Crystal; System; Theory; Result
gas-phase reaction TaF4(OiPr) → TaF4 + OiPr; -; PBE0-D3(BJ); "Ta-O distance to the leaving ligand in the reactant 1.812 Å; total Wiberg-Mayer bond order to the leaving ligand 1.19; relaxed force constant of the bond that breaks 515 N/m; Bader charge on the leaving ligand in the reactant -0.48 e; electronic dissociation energy to unrelaxed fragments 525 kJ/mol"
gas-phase reaction TaCl5(OH2) → TaCl5 + H2O; -; PBE0-D3(BJ); "Ta-O distance to the leaving ligand in the reactant 2.296 Å; total Wiberg-Mayer bond order to the leaving ligand 0.29; relaxed force constant of the bond that breaks 80 N/m; Bader charge on the leaving ligand in the reactant 0.06 e; electronic dissociation energy to unrelaxed fragments 104 kJ/mol"
the gas-phase reaction TaF4(OEt) → TaF4 + OEt; -; PBE0-D3(BJ); "Ta-O distance to the leaving ligand in the reactant 1.832 Å; total Wiberg-Mayer bond order to the leaving ligand 1.13; relaxed force constant of the bond that breaks 439 N/m; Bader charge on the leaving ligand in the reactant -0.49 e; electronic dissociation energy to unrelaxed fragments 509 kJ/mol"
gas-phase reaction TaCl4(hfac) → TaCl4 + hfac; hfac: hexafluoroacetylacetonato; PBE0-D3(BJ); "Ta-O distance to the leaving ligand in the reactant 2.097 Å; total Wiberg-Mayer bond order to the leaving ligand 0.95; Bader charge on the leaving ligand in the reactant -0.65 e; electronic dissociation energy to unrelaxed fragments 515 kJ/mol"
the gas-phase reaction Ta(NtBu)(OtBu)3 → Ta(NtBu)(OtBu)2 + OtBu; -; PBE0-D3(BJ); "Ta-O distance to the leaving ligand in the reactant 1.893 Å; total Wiberg-Mayer bond order to the leaving ligand 0.94; relaxed force constant of the bond that breaks 395 N/m; Bader charge on the leaving ligand in the reactant -0.61 e; electronic dissociation energy to unrelaxed fragments 506 kJ/mol"